* C2H6MnO6 (#14): r²SCAN+U+rVV10 elastic stiffness constant C11 47.6 GPa, elastic stiffness constant C12 19.2 GPa, elastic stiffness constant C13 22.3 GPa, elastic stiffness constant C22 29.5 GPa, elastic stiffness constant C23 17.8 GPa, elastic stiffness constant C33 36.6 GPa
* Sr11Ru10O33 (#2): r2SCAN meta-GGA elastic stiffness constant C11 279 GPa, elastic stiffness constant C12 94.0 GPa, elastic stiffness constant C13 114 GPa, elastic stiffness constant C22 295 GPa, elastic stiffness constant C23 94.9 GPa, elastic stiffness constant C33 269 GPa
* CaLaAu3 (#63): r2SCAN meta-GGA elastic stiffness constant C11 74.9 GPa, elastic stiffness constant C12 40.4 GPa, elastic stiffness constant C13 56.2 GPa, elastic stiffness constant C22 109 GPa, elastic stiffness constant C23 87.1 GPa, elastic stiffness constant C33 93.7 GPa
* PdPtZn (#65): r2SCAN meta-GGA elastic stiffness constant C11 256 GPa, elastic stiffness constant C12 184 GPa, elastic stiffness constant C13 143 GPa, elastic stiffness constant C22 219 GPa, elastic stiffness constant C23 182 GPa, elastic stiffness constant C33 253 GPa
* CaYSbO (#129): r2SCAN meta-GGA elastic stiffness constant C11 130 GPa, elastic stiffness constant C12 88.1 GPa, elastic stiffness constant C13 23.6 GPa, elastic stiffness constant C33 134 GPa, elastic stiffness constant C44 22.8 GPa, elastic stiffness constant C66 80.1 GPa
* Ag2GeS3 (#9): r2SCAN meta-GGA elastic stiffness constant C46 -4.3 GPa
* CuAuTe4 (P2/c): r²SCAN+rVV10 elastic stiffness constant C44 32.7 GPa, elastic stiffness constant C55 24.9 GPa, elastic stiffness constant C66 22.6 GPa, elastic stiffness constant C15 1.0 GPa, elastic stiffness constant C25 -0.4 GPa, elastic stiffness constant C35 -2.9 GPa
* CaHPO3·H2O (#14): r²SCAN+rVV10 elastic stiffness constant C44 14.3 GPa, elastic stiffness constant C55 29.2 GPa, elastic stiffness constant C66 4.5 GPa, elastic stiffness constant C15 0.2 GPa, elastic stiffness constant C25 -8.0 GPa, elastic stiffness constant C35 0.2 GPa
* Y4BiTe2Se (#10): r²SCAN+rVV10 elastic stiffness constant C46 26.0 GPa
* Sr4Pd3Ge (#25): r2SCAN meta-GGA elastic stiffness constant C44 19.7 GPa, elastic stiffness constant C55 21.2 GPa, elastic stiffness constant C66 17.4 GPa
* V5RuGa2 (P-4m2): r2SCAN meta-GGA elastic stiffness constant C11 347 GPa, elastic stiffness constant C12 126 GPa, elastic stiffness constant C13 124 GPa, elastic stiffness constant C33 384 GPa, elastic stiffness constant C44 78.0 GPa, elastic stiffness constant C66 67.2 GPa
* Ti3NbSn2 (Cmmm): r2SCAN meta-GGA elastic stiffness constant C11 169 GPa, elastic stiffness constant C12 95.4 GPa, elastic stiffness constant C13 115 GPa, elastic stiffness constant C22 203 GPa, elastic stiffness constant C23 81.2 GPa, elastic stiffness constant C33 166 GPa
* Mn2CoSn (Imm2): r2SCAN meta-GGA elastic stiffness constant C11 108 GPa, elastic stiffness constant C12 97.6 GPa, elastic stiffness constant C13 92.3 GPa, elastic stiffness constant C22 184 GPa, elastic stiffness constant C23 42.5 GPa, elastic stiffness constant C33 159 GPa
* Mn3Ga (#225): r2SCAN meta-GGA elastic stiffness constant C11 108 GPa, elastic stiffness constant C12 85.4 GPa, elastic stiffness constant C44 91.3 GPa
* Ba2OTe (#129): r²SCAN+rVV10 elastic stiffness constant C11 66.1 GPa, elastic stiffness constant C12 47.9 GPa, elastic stiffness constant C13 15.1 GPa, elastic stiffness constant C33 79.4 GPa, elastic stiffness constant C44 11.4 GPa, elastic stiffness constant C66 39.4 GPa
* La6SbP2S3 (#12): r²SCAN+rVV10 elastic stiffness constant C44 76.6 GPa, elastic stiffness constant C55 35.4 GPa, elastic stiffness constant C66 32.0 GPa, elastic stiffness constant C15 21.2 GPa, elastic stiffness constant C25 -10.4 GPa, elastic stiffness constant C35 -7.4 GPa